Relaxed structures from a DFT study of Si on Zn's site in MgZn3Se4 (P-43m)

They can include metastable forms and reference structures, such as a clean host or a free molecule. Learned potentials proposed many of the starting structures, and made any amorphous part.

A periodic cell (Mg6Se24SiZn17, charge +2), relaxed in r2SCAN with forces of up to 0.10 eV/Å left:
48
Lattice="-5.7376 -5.7376 5.7376 -5.7376 5.7376 5.7376 -5.7376 0 -11.4751" pbc="T T T"
Se -7.132 1.583 -7.286
Zn -8.578 -2.753 -5.778
Mg -11.441 0.02 -5.755
Mg -5.693 0.018 -5.719
Zn -8.651 2.979 -5.683
Se -7.196 -1.445 -4.274
Se -10.005 1.489 -4.28
Se -10.093 -4.156 -4.173
Se -12.866 -1.539 -4.173
Si -11.484 -2.845 -2.861
Zn -8.571 0.046 -2.941
Zn -2.878 -0.009 -2.858
Zn -11.489 2.875 -2.858
Zn -14.393 0.051 -2.783
Zn -5.759 2.889 -2.804
Se -7.204 -4.246 -1.46
Se -10.104 -1.541 -1.545
Se -4.271 -1.468 -1.463
Se -7.244 1.454 -1.457
Se -12.965 1.488 -1.434
Se -10.031 4.255 -1.448
Mg -11.524 0.021 0.037
Mg -5.747 -0.005 -0.004
Mg -0.063 0.016 0.004
Zn -8.611 2.86 0.026
Zn -8.58 -2.952 0.072
Se -10.04 -4.245 1.515
Se -7.234 -1.461 1.455
Se -12.97 -1.433 1.513
Se -10.01 1.449 1.469
Se -4.296 1.496 1.483
Se -7.229 4.271 1.479
Zn -5.739 -2.865 2.827
Zn -2.904 -0.021 2.764
Zn -8.614 -0.008 2.882
Zn -11.449 2.87 2.868
Zn -5.787 2.883 2.89
Zn -14.331 -0.025 2.992
Se -7.195 -4.25 4.249
Se -4.264 -1.435 4.238
Se -9.996 -1.459 4.309
Se -7.214 1.45 4.288
Zn -8.649 -2.952 5.691
Zn -8.614 2.862 5.722
Mg -11.487 -0.003 5.764
Se -9.984 1.457 7.208
Se -7.206 4.256 7.207
Se -10.03 -1.441 10.031

A periodic cell (Mg6Se24SiZn17), relaxed in r2SCAN:
48
Lattice="-5.7376 -5.7376 5.7376 -5.7376 5.7376 5.7376 -5.7376 0 -11.4751" pbc="T T T"
Se -9.98 -1.485 -7.207
Se -7.227 1.458 -7.234
Mg -5.679 0.007 -5.763
Mg -11.381 -5.679 -5.688
Zn -8.65 -2.944 -5.667
Mg -11.431 -0.021 -5.734
Zn -8.652 2.853 -5.675
Se -7.17 -1.461 -4.314
Se -10.053 -4.195 -4.191
Se -10.035 1.457 -4.23
Zn -8.561 -0.019 -2.918
Zn -2.837 -0.018 -2.879
Zn -5.728 2.858 -2.866
Zn -11.49 2.907 -2.842
Si -12.363 -1.978 -1.982
Se -9.945 -1.508 -1.498
Se -4.245 -1.475 -1.487
Se -7.2 1.45 -1.481
Se -12.946 1.509 -1.47
Se -9.968 4.278 -1.491
Zn -8.555 -2.927 -0.007
Mg -11.487 -0.024 -0.021
Mg -5.73 -0.021 -0.025
Zn -8.605 2.857 -0.019
Se -10.004 1.453 1.444
Se -7.191 4.253 1.449
Se -9.981 -4.273 1.472
Se -12.941 -1.491 1.502
Se -7.201 -1.473 1.452
Se -4.28 1.45 1.465
Zn -2.888 -0.071 2.794
Zn -8.603 -0.007 2.847
Zn -14.373 0.06 2.787
Zn -11.455 2.874 2.842
Zn -5.73 -2.855 2.863
Zn -5.749 2.86 2.874
Se -12.903 1.456 4.239
Se -7.165 -4.293 4.256
Se -9.978 -1.486 4.264
Se -7.193 1.434 4.276
Se -4.283 4.255 4.265
Zn -8.622 -2.958 5.692
Mg -11.457 -0.012 5.719
Zn -8.591 2.863 5.72
Se -7.221 -1.5 7.191
Se -10.013 1.485 7.186
Se -7.175 4.267 7.16
Zn -8.638 0.05 8.611

A periodic cell (Mg6Se24SiZn17, charge -2), relaxed in r2SCAN:
48
Lattice="-5.7376 -5.7376 5.7376 -5.7376 5.7376 5.7376 -5.7376 0 -11.4751" pbc="T T T"
Mg -5.762 0.043 -11.389
Se -7.423 1.307 -7.225
Se -10.059 -1.51 -7.102
Mg -5.648 0.14 -5.865
Zn -8.655 2.85 -5.83
Zn -8.548 -2.849 -5.702
Se -7.111 -1.398 -4.345
Se -10.041 1.496 -4.311
Se -9.911 -4.299 -4.246
Se -4.212 1.403 -4.17
Zn -8.485 0.145 -2.975
Zn -5.732 -2.818 -2.891
Zn -11.483 2.863 -2.861
Zn -2.875 -0.042 -2.764
Si -11.034 -3.015 -2.263
Se -12.945 1.461 -1.481
Se -7.096 1.633 -1.535
Se -9.959 4.261 -1.535
Se -4.331 -1.459 -1.39
Se -9.346 -1.058 -1.127
Zn -9.321 -3.59 -0.724
Mg -11.337 0.025 -0.115
Mg -5.936 -0.035 0.031
Zn -8.596 2.869 -0.026
Se -12.839 -1.529 1.279
Se -4.385 1.457 1.435
Se -1.517 -1.466 1.502
Se -9.992 1.53 1.484
Se -7.226 4.285 1.498
Se -7.228 -1.52 1.571
Zn -14.205 -0.11 2.736
Zn -11.36 -2.786 2.797
Zn -3.067 -0.072 2.84
Zn -8.538 0.022 2.847
Zn -5.756 2.873 2.89
Zn -5.818 -2.816 2.965
Se -12.869 1.378 4.167
Se -10.022 -1.374 4.254
Se -7.229 1.521 4.316
Se -7.253 -4.276 4.363
Zn -8.699 -2.805 5.746
Mg -11.483 0.023 5.78
Mg -5.848 -0.032 5.795
Zn -8.664 2.871 5.782
Se -7.337 -1.47 7.179
Se -10.076 1.519 7.271
Zn -8.636 -0.006 8.543
Se -10.069 -1.411 10.019

A periodic cell (Mg6Se24SiZn17, charge -4), relaxed in r2SCAN with forces of up to 0.12 eV/Å left:
48
Lattice="-5.7376 -5.7376 5.7376 -5.7376 5.7376 5.7376 -5.7376 0 -11.4751" pbc="T T T"
Se -7.409 1.12 -7.194
Se -10.09 -1.561 -7.081
Mg -11.415 5.573 -5.759
Zn -8.653 -2.995 -5.666
Mg -5.859 -0.071 -5.703
Mg -11.479 -0.071 -5.509
Se -10.004 1.602 -4.354
Se -10.032 -4.433 -4.338
Se -7.311 -1.502 -4.185
Se -4.317 1.38 -4.245
Zn -8.666 0.233 -2.942
Zn -11.464 2.8 -2.884
Zn -5.854 -2.855 -2.767
Zn -2.94 -0.055 -2.821
Si -10.79 -2.008 -2.238
Se -15.617 -1.541 -1.497
Se -12.983 1.475 -1.5
Se -7.054 1.697 -1.506
Se -7.301 -4.333 -1.443
Se -4.373 -1.462 -1.372
Se -10.034 4.24 -1.426
Zn -12.933 -2.246 -1.107
Zn -9.583 -3.412 -0.806
Se -9.2 -0.689 -0.819
Mg -6.041 -0.075 0.033
Mg -11.466 -0.002 -0.043
Zn -8.637 2.83 0.015
Se -12.923 -1.48 1.424
Se -4.418 1.362 1.426
Se -10.075 1.566 1.602
Se -7.231 4.227 1.551
Se -7.258 -1.534 1.679
Zn -11.378 -2.722 2.778
Zn -14.354 -0.072 2.779
Zn -3.052 -0.126 2.862
Zn -8.56 0.064 2.921
Zn -5.668 2.839 2.934
Zn -5.855 -2.866 3.036
Se -10.038 -1.371 4.292
Se -7.283 -4.388 4.365
Se -7.173 1.478 4.369
Zn -8.751 -2.903 5.732
Mg -11.575 -0.001 5.783
Zn -8.669 2.832 5.763
Se -7.42 -1.52 7.123
Se -10.14 1.514 7.238
Se -7.279 4.211 7.201
Zn -8.684 -0.004 8.506

A periodic cell (Mg6Se24SiZn17, charge -3, net moment 1 μB), relaxed in r2SCAN with forces of up to 0.11 eV/Å left:
48
Lattice="-5.7376 -5.7376 5.7376 -5.7376 5.7376 5.7376 -5.7376 0 -11.4751" pbc="T T T"
Se -7.433 1.391 -7.23
Se -9.938 -1.481 -7.108
Mg -5.625 0.245 -5.865
Zn -8.665 2.867 -5.755
Zn -8.482 -2.947 -5.721
Se -7.06 -1.396 -4.405
Se -9.937 -4.265 -4.335
Se -10.064 1.462 -4.291
Zn -8.41 0.15 -3.019
Zn -11.491 2.871 -2.847
Zn -2.929 -0.032 -2.741
Si -11.347 -2.681 -1.768
Se -7.077 1.756 -1.589
Se -12.863 1.388 -1.5
Se -9.997 4.312 -1.537
Se -4.393 -1.491 -1.394
Se -8.87 -0.974 -0.991
Zn -9.345 -3.409 -0.79
Mg -11.278 -0.346 -0.353
Mg -6.231 -0.155 -0.087
Zn -8.645 2.864 -0.047
Mg -17.159 0.006 0.055
Se -12.904 -1.469 1.332
Se -4.483 1.384 1.335
Se -10.042 1.43 1.4
Se -1.504 -1.469 1.475
Se -7.282 4.269 1.514
Se -9.919 -4.278 1.579
Se -7.163 -1.548 1.773
Zn -14.291 -0.027 2.696
Zn -3.047 -0.011 2.748
Zn -11.338 -2.69 2.763
Zn -5.753 2.843 2.842
Zn -11.469 2.856 2.789
Zn -8.568 0.046 2.871
Zn -5.727 -2.872 3.082
Se -12.923 1.395 4.171
Se -4.309 4.269 4.234
Se -10.027 -1.337 4.309
Se -7.224 1.525 4.33
Se -7.247 -4.325 4.395
Zn -8.719 -2.847 5.75
Mg -5.832 -0.084 5.771
Mg -11.556 0.037 5.8
Zn -8.689 2.867 5.785
Se -7.292 -1.554 7.178
Se -10.06 1.476 7.286
Zn -8.568 -0.05 8.539

A periodic cell (Mg6Se24SiZn17, charge -1, net moment 1 μB), relaxed in r2SCAN:
48
Lattice="-5.7376 -5.7376 5.7376 -5.7376 5.7376 5.7376 -5.7376 0 -11.4751" pbc="T T T"
Se -7.4 1.344 -7.182
Zn -8.599 -2.793 -5.763
Mg -5.696 0.068 -5.801
Zn -8.669 2.9 -5.793
Se -9.89 -4.323 -4.291
Se -7.17 -1.421 -4.309
Se -10.044 1.538 -4.304
Se -12.928 -1.521 -4.177
Se -4.275 1.405 -4.171
Zn -8.495 0.183 -2.982
Zn -5.726 -2.808 -2.882
Zn -11.496 2.898 -2.861
Zn -2.85 -0.02 -2.786
Si -10.918 -3.313 -2.238
Se -9.814 -1.15 -1.467
Se -12.973 1.514 -1.478
Se -7.137 1.57 -1.488
Se -9.969 4.275 -1.508
Se -4.296 -1.45 -1.416
Zn -9.168 -3.446 -0.538
Mg -5.844 -0.025 0.049
Mg -11.446 0.097 -0.029
Zn -8.597 2.883 -0.006
Se -12.846 -1.532 1.35
Se -7.297 -1.535 1.424
Se -4.336 1.482 1.448
Se -1.512 -1.445 1.479
Se -9.989 1.522 1.488
Se -7.214 4.289 1.495
Zn -14.213 -0.113 2.78
Zn -3.03 -0.052 2.836
Zn -8.53 -0.012 2.825
Zn -11.381 -2.8 2.88
Zn -5.842 -2.813 2.854
Zn -5.744 2.872 2.894
Se -12.88 1.405 4.185
Se -7.237 -4.242 4.322
Se -4.365 -1.478 4.303
Se -9.975 -1.398 4.292
Se -7.208 1.483 4.291
Zn -8.63 2.857 5.746
Mg -5.775 -5.698 5.77
Zn -8.6 -2.791 5.806
Mg -11.467 0.022 5.776
Mg -5.826 -0.027 5.818
Se -10.034 1.509 7.242
Zn -8.588 -0.013 8.542
Se -10.047 -1.403 10.002

A periodic cell (Mg6Se24SiZn17, charge +1, net moment 1 μB), relaxed in r2SCAN:
48
Lattice="-5.7376 -5.7376 5.7376 -5.7376 5.7376 5.7376 -5.7376 0 -11.4751" pbc="T T T"
Se -7.226 1.472 -7.202
Zn -8.579 -2.831 -5.766
Mg -5.711 -0.001 -5.716
Zn -8.641 2.914 -5.703
Se -9.977 -4.283 -4.267
Se -7.201 -1.463 -4.269
Se -10.016 1.477 -4.265
Si -11.479 -2.863 -2.876
Zn -5.725 -2.863 -2.859
Zn -8.577 0.031 -2.902
Zn -2.873 -0.012 -2.861
Zn -11.477 2.888 -2.866
Zn -5.736 2.86 -2.844
Se -7.204 -4.256 -1.464
Se -9.997 -1.464 -1.459
Se -4.277 -1.458 -1.455
Se -12.94 1.477 -1.469
Se -7.222 1.472 -1.46
Se -10.011 4.268 -1.457
Zn -8.579 -2.904 0.046
Mg -11.495 0.026 0.026
Mg -5.752 0.005 0.002
Mg -0.034 -0.001 -0.017
Zn -8.612 2.868 0.016
Se -10.012 -4.263 1.489
Se -12.934 -1.473 1.476
Se -7.216 -1.451 1.476
Se -1.469 -1.468 1.468
Se -10.011 1.471 1.475
Se -4.287 1.477 1.476
Se -7.214 4.273 1.474
Zn -2.905 -0.025 2.824
Zn -5.751 -2.86 2.863
Zn -14.299 -0.04 2.921
Zn -8.623 0 2.88
Zn -5.767 2.863 2.873
Se -7.213 -4.258 4.263
Se -10.026 -1.455 4.282
Se -4.278 -1.46 4.272
Se -7.224 1.469 4.277
Se -4.287 4.272 4.275
Zn -8.651 -2.902 5.705
Mg -5.731 0.028 5.721
Zn -8.615 2.872 5.737
Mg -11.485 0.009 5.758
Se -7.242 -1.45 7.204
Se -10.013 1.483 7.212
Zn -8.658 0.042 8.648

A periodic cell (Mg6Se24SiZn17), relaxed in r2SCAN with forces of up to 0.12 eV/Å left:
48
Lattice="-5.7376 -5.7376 5.7376 -5.7376 5.7376 5.7376 -5.7376 0 -11.4751" pbc="T T T"
Se -7.524 1.263 -7.108
Zn -8.576 -2.85 -5.76
Mg -11.473 -0.047 -5.67
Mg -5.798 0.012 -5.745
Zn -8.692 2.864 -5.703
Se -9.95 -4.347 -4.358
Se -12.889 -1.579 -4.165
Se -7.208 -1.468 -4.246
Se -10.06 1.491 -4.217
Zn -2.939 -0.005 -2.884
Zn -8.5 0.145 -2.889
Zn -5.746 -2.876 -2.849
Zn -14.339 -0.059 -2.82
Zn -11.513 2.897 -2.844
Si -11.397 -2.992 -2.642
Se -7.217 -4.283 -1.465
Se -12.942 1.464 -1.471
Se -7.139 1.589 -1.472
Se -10.028 4.298 -1.468
Se -4.294 -1.478 -1.449
Se -9.817 -1.221 -1.391
Zn -8.576 -2.817 -0.008
Mg -5.783 0.007 -0.023
Mg -0.065 -0.028 -0.004
Mg -11.451 0.062 0.035
Zn -8.617 2.91 0
Se -10.014 -4.242 1.416
Se -12.922 -1.482 1.435
Se -7.177 -1.479 1.496
Se -1.534 -1.478 1.485
Se -9.979 1.501 1.507
Se -4.325 1.459 1.457
Se -7.226 4.279 1.495
Zn -5.778 -2.971 2.867
Zn -11.394 -2.805 2.853
Zn -3.065 -0.121 2.854
Zn -14.319 -0.04 2.851
Zn -8.573 0.008 2.883
Zn -5.768 2.841 2.882
Se -7.274 -4.303 4.276
Se -4.376 -1.582 4.3
Se -9.966 -1.436 4.295
Se -7.191 1.442 4.323
Se -4.319 4.254 4.279
Mg -11.495 -0.013 5.745
Zn -8.632 2.836 5.748
Zn -8.611 -2.889 5.776
Se -9.994 1.409 7.224

A periodic cell (Mg6Se24SiZn17, charge -1, net moment 1 μB), relaxed in r2SCAN:
48
Lattice="-5.7376 -5.7376 5.7376 -5.7376 5.7376 5.7376 -5.7376 0 -11.4751" pbc="T T T"
Se -7.549 1.33 -7.182
Mg -5.634 0.205 -5.962
Zn -8.552 -2.776 -5.79
Zn -8.715 2.902 -5.784
Se -7.092 -1.371 -4.39
Se -9.876 -4.291 -4.349
Se -10.064 1.498 -4.295
Se -12.93 -1.53 -4.191
Zn -8.49 0.113 -3.015
Zn -5.737 -2.825 -2.942
Zn -2.875 -0.004 -2.863
Zn -11.507 2.877 -2.88
Si -10.914 -3.451 -2.19
Se -7.176 -4.252 -1.536
Se -4.285 -1.466 -1.483
Se -9.777 -1.26 -1.462
Se -12.968 1.484 -1.506
Se -7.152 1.551 -1.538
Se -9.971 4.256 -1.543
Mg -11.451 0.036 -0.076
Mg -5.787 0.009 -0.052
Zn -8.596 -2.871 -0.048
Zn -8.603 2.876 -0.046
Se -12.889 -1.503 1.36
Se -9.995 1.492 1.432
Se -4.354 1.499 1.403
Se -7.22 4.29 1.442
Se -9.958 -4.247 1.475
Se -7.187 -1.467 1.47
Se -1.524 -1.445 1.467
Zn -11.402 -2.814 2.822
Zn -3.078 -0.055 2.807
Zn -14.266 -0.044 2.792
Zn -8.585 0.027 2.837
Zn -5.788 -2.918 2.875
Zn -5.755 2.886 2.863
Se -9.99 -1.413 4.248
Se -7.268 -4.26 4.292
Se -4.377 -1.512 4.275
Se -7.208 1.481 4.265
Mg -11.483 0.027 5.708
Zn -8.622 2.868 5.721
Mg -5.781 -5.684 5.766
Zn -8.596 -2.773 5.787
Mg -5.834 -0.048 5.794
Se -10.03 1.483 7.189
Zn -8.596 -0.035 8.522
Se -10.081 -1.397 9.988

A periodic cell (Mg6Se24SiZn17, charge -1, net moment 1 μB), relaxed in r2SCAN:
48
Lattice="-5.7376 -5.7376 5.7376 -5.7376 5.7376 5.7376 -5.7376 0 -11.4751" pbc="T T T"
Se -10.029 -1.519 -7.159
Se -7.367 1.33 -7.13
Mg -5.71 -0.009 -5.766
Mg -11.409 -5.675 -5.664
Zn -8.644 2.871 -5.717
Zn -8.649 -2.937 -5.64
Se -7.156 -1.472 -4.289
Se -10.062 -4.197 -4.165
Se -10.042 1.459 -4.221
Zn -2.867 -0.009 -2.884
Zn -8.483 0.056 -2.91
Zn -14.35 0.006 -2.84
Zn -11.501 2.885 -2.842
Si -12.037 -2.205 -2.207
Se -4.265 -1.48 -1.488
Se -12.976 1.515 -1.464
Se -7.131 1.527 -1.478
Se -9.983 4.278 -1.496
Se -9.671 -1.34 -1.355
Mg -11.545 -0.139 -0.157
Zn -8.467 -2.893 0.029
Mg -5.739 -0.013 -0.017
Zn -8.633 2.846 -0.023
Se -9.975 -4.259 1.436
Se -10.058 1.425 1.393
Se -12.966 -1.481 1.482
Se -7.144 -1.463 1.522
Se -4.281 1.449 1.47
Se -7.218 4.248 1.454
Zn -11.444 -2.835 2.825
Zn -8.618 0.03 2.811
Zn -14.368 0.057 2.799
Zn -11.457 2.839 2.839
Zn -5.734 -2.889 2.909
Zn -2.927 -0.107 2.853
Zn -5.745 2.868 2.87
Se -9.994 -1.452 4.219
Se -7.211 -4.304 4.277
Se -12.888 1.431 4.263
Se -7.218 1.472 4.252
Se -4.306 4.276 4.279
Zn -8.657 -2.91 5.681
Mg -11.449 -0.028 5.742
Mg -5.732 0.013 5.731
Zn -8.609 2.864 5.736
Se -7.348 -1.393 7.073
Se -10.026 1.484 7.208
Se -7.203 4.265 7.181

A periodic cell (Mg6Se24SiZn17), relaxed in r2SCAN:
48
Lattice="-5.7376 -5.7376 5.7376 -5.7376 5.7376 5.7376 -5.7376 0 -11.4751" pbc="T T T"
Se -10.034 -1.491 -7.159
Se -7.313 1.381 -7.134
Zn -8.571 -2.872 -5.742
Mg -5.739 -0.006 -5.711
Zn -8.659 2.869 -5.714
Se -9.908 -4.367 -4.324
Se -7.205 -1.468 -4.247
Se -10.03 1.47 -4.238
Si -11.484 -2.832 -2.867
Zn -8.567 0.042 -2.859
Zn -2.878 -0.01 -2.858
Zn -11.483 2.886 -2.861
Zn -5.74 -2.861 -2.838
Se -7.211 -4.266 -1.453
Se -12.936 1.471 -1.482
Se -7.186 1.509 -1.464
Se -10.013 4.28 -1.46
Se -4.282 -1.45 -1.443
Se -9.885 -1.366 -1.345
Mg -11.479 0.038 0.03
Mg -5.76 0.015 0.011
Mg -0.017 -0.006 -0.007
Zn -8.612 2.879 0.004
Zn -8.553 -2.864 0.062
Se -12.931 -1.495 1.444
Se -9.994 -4.271 1.471
Se -1.481 -1.456 1.48
Se -7.19 -1.437 1.521
Se -10.014 1.504 1.486
Se -4.28 1.47 1.473
Se -7.212 4.285 1.465
Zn -11.466 -2.868 2.847
Zn -5.767 -2.861 2.911
Zn -14.292 -0.05 2.886
Zn -8.62 0.029 2.878
Zn -2.933 -0.045 2.874
Zn -5.75 2.875 2.856
Se -10.048 -1.438 4.237
Se -7.235 -4.268 4.287
Se -7.219 1.503 4.269
Se -4.29 4.269 4.267
Zn -8.679 -2.861 5.693
Mg -5.756 0.039 5.728
Mg -11.474 0.017 5.751
Zn -8.617 2.88 5.751
Se -7.357 -1.358 7.103
Se -10.047 1.516 7.222
Zn -8.67 0.048 8.618

A periodic cell (Mg6Se24SiZn17, charge -2), relaxed in r2SCAN:
48
Lattice="-5.7376 -5.7376 5.7376 -5.7376 5.7376 5.7376 -5.7376 0 -11.4751" pbc="T T T"
Mg -5.769 0.026 -11.382
Se -7.386 1.339 -7.276
Se -10.025 -1.5 -7.088
Mg -5.622 0.158 -5.894
Zn -8.643 2.847 -5.837
Zn -8.522 -2.854 -5.698
Se -7.081 -1.393 -4.366
Se -10.036 1.48 -4.32
Se -9.941 -4.276 -4.236
Zn -8.472 0.127 -2.991
Zn -5.724 -2.829 -2.897
Zn -11.48 2.864 -2.869
Zn -2.901 -0.034 -2.757
Si -11.053 -3.015 -2.261
Se -7.099 1.674 -1.571
Se -9.949 4.27 -1.561
Se -12.919 1.441 -1.478
Se -4.363 -1.454 -1.379
Se -9.163 -1.033 -1.04
Zn -9.309 -3.541 -0.739
Mg -11.266 -0.017 -0.159
Mg -6.076 -0.077 -0.001
Zn -8.597 2.88 -0.034
Se -12.83 -1.513 1.246
Se -4.448 1.423 1.414
Se -1.531 -1.477 1.503
Se -9.984 1.524 1.478
Se -7.246 4.291 1.51
Se -9.947 -4.317 1.552
Se -7.218 -1.542 1.666
Zn -14.198 -0.097 2.712
Zn -11.353 -2.759 2.777
Zn -3.076 -0.054 2.812
Zn -8.54 0.032 2.883
Zn -5.762 2.875 2.884
Zn -5.803 -2.84 3.037
Se -12.874 1.373 4.157
Se -10.04 -1.362 4.271
Se -7.229 1.532 4.333
Se -7.275 -4.296 4.394
Zn -8.748 -2.828 5.757
Mg -5.861 -0.052 5.795
Mg -11.507 0.032 5.796
Zn -8.69 2.864 5.787
Se -7.361 -1.494 7.171
Se -10.088 1.517 7.291
Zn -8.631 -0.008 8.542
Se -10.066 -1.415 10.019

A periodic cell (Mg6Se24SiZn17, charge -1, net moment 1 μB), relaxed in r2SCAN:
48
Lattice="-5.7376 -5.7376 5.7376 -5.7376 5.7376 5.7376 -5.7376 0 -11.4751" pbc="T T T"
Mg -5.786 0.008 -11.419
Se -7.242 -1.465 -9.963
Zn -8.601 0.043 -8.522
Se -7.174 1.536 -7.294
Se -9.986 -1.495 -7.186
Zn -8.544 -2.901 -5.769
Mg -5.817 0.058 -5.8
Zn -8.583 2.818 -5.829
Mg -11.415 -0.166 -5.539
Se -9.881 -4.356 -4.319
Se -7.183 -1.471 -4.272
Se -4.283 1.419 -4.255
Se -9.982 1.517 -4.269
Si -10.954 -2.181 -3.476
Zn -5.742 -2.872 -2.857
Zn -8.615 -0.001 -2.895
Zn -11.454 2.883 -2.887
Zn -5.771 2.857 -2.92
Zn -2.887 -0.034 -2.84
Se -12.907 1.429 -1.522
Se -7.195 1.486 -1.468
Se -7.199 -4.291 -1.449
Se -4.281 -1.492 -1.432
Se -10.017 4.27 -1.438
Se -9.835 -1.402 -1.298
Mg -11.47 0.003 0.02
Mg -5.796 -0.036 0.013
Zn -8.612 2.861 0.006
Zn -8.553 -2.933 0.098
Se -12.952 -1.495 1.428
Se -4.352 1.413 1.495
Se -10 1.472 1.502
Se -7.221 4.243 1.502
Se -7.229 -1.463 1.552
Zn -5.774 -2.838 2.945
Zn -14.31 -0.071 2.895
Zn -5.779 2.823 2.922
Zn -8.611 0.024 2.95
Se -10.105 -1.466 4.219
Se -7.264 -4.268 4.31
Se -4.351 4.27 4.311
Se -7.171 1.414 4.373
Zn -8.799 -2.916 5.703
Mg -11.485 -0.021 5.78
Zn -8.597 2.844 5.776
Se -7.59 -1.364 7.078
Se -10.096 1.526 7.237
Zn -8.752 0.033 8.649

A periodic cell (Mg12Se48SiZn35, charge +2), relaxed in r2SCAN:
96
Lattice="5.7376 11.4751 5.7376 5.7376 5.7376 -11.4751 -5.7376 11.4751 -5.7376" pbc="T T T"
Se 1.385 18.773 -15.659
Zn 2.912 17.154 -14.241
Se 4.266 12.932 -12.938
Se 1.46 15.706 -12.933
Se 4.244 24.397 -12.945
Mg 0.052 17.202 -11.463
Zn 2.892 14.337 -11.442
Zn 2.901 19.989 -11.419
Se 1.478 12.919 -10.002
Se 7.19 12.988 -10.011
Se -1.463 15.751 -10.035
Se 4.271 15.764 -9.999
Se 1.453 18.686 -9.975
Se 4.248 21.483 -10.03
Se 4.355 9.932 -9.924
Si 5.737 8.613 -8.608
Zn -0.007 14.341 -8.603
Zn 5.744 14.399 -8.587
Zn 2.884 17.222 -8.582
Zn 0.01 20.101 -8.556
Zn 5.73 20.082 -8.612
Zn 2.859 22.941 -8.61
Zn 5.739 25.77 -8.605
Zn 2.834 11.54 -8.505
Se 4.357 7.297 -7.292
Se 7.119 9.927 -7.295
Se 1.444 10.012 -7.21
Se -1.506 12.948 -7.198
Se 4.28 12.988 -7.192
Se 1.463 15.748 -7.21
Se 7.218 15.771 -7.195
Se 4.269 18.703 -7.197
Se 1.476 21.497 -7.191
Se 7.225 21.484 -7.198
Se 4.271 24.397 -7.214
Zn 8.591 14.337 -5.751
Zn -2.835 14.46 -5.807
Mg 11.428 17.208 -5.751
Zn 8.568 19.994 -5.8
Zn 2.882 25.805 -5.76
Zn 2.828 8.719 -5.681
Mg -0.019 11.498 -5.719
Mg 5.694 11.496 -5.728
Zn 2.859 14.388 -5.711
Mg 0.013 17.229 -5.74
Mg 5.73 17.226 -5.738
Zn 2.854 20.081 -5.726
Mg 5.732 22.935 -5.737
Se 1.484 7.216 -4.3
Se -1.501 10.016 -4.27
Se 7.212 12.929 -4.288
Se 1.475 12.953 -4.268
Se -1.458 15.741 -4.262
Se 10.029 15.709 -4.28
Se 4.277 15.766 -4.259
Se 1.459 18.696 -4.255
Se 7.201 18.703 -4.254
Se 4.254 21.492 -4.266
Se 4.288 10.022 -4.24
Zn 8.582 17.154 -2.973
Zn 2.907 5.768 -2.886
Zn -0.002 8.613 -2.871
Zn 0.044 14.355 -2.859
Zn 5.749 14.35 -2.889
Zn 2.86 17.224 -2.874
Zn -0.017 20.087 -2.867
Zn 5.687 20.089 -2.867
Zn 2.84 22.952 -2.884
Zn 2.883 11.513 -2.845
Se 1.457 4.294 -1.516
Se 4.269 7.22 -1.457
Se 1.47 10.021 -1.484
Se -1.457 12.958 -1.475
Se 4.292 12.968 -1.467
Se 1.477 15.758 -1.466
Se 7.24 15.763 -1.485
Se 4.256 18.689 -1.464
Se 1.453 21.5 -1.453
Mg 0.048 5.764 -0.016
Zn 2.876 8.645 -0.009
Mg 0.018 11.478 0.006
Mg 5.741 11.488 0.003
Zn 2.873 14.348 -0.012
Mg 0 17.207 -0.008
Mg 5.741 17.219 -0.026
Zn 2.844 20.075 -0.007
Se 4.274 15.757 1.444
Se 4.272 10.02 1.468
Se 1.471 12.965 1.465
Se 7.212 12.96 1.454
Se 1.468 18.666 1.464
Zn 2.9 5.803 2.764
Zn 2.858 11.48 2.841
Zn 5.732 14.354 2.817
Zn 2.879 17.202 2.851
Se 4.285 12.95 4.237
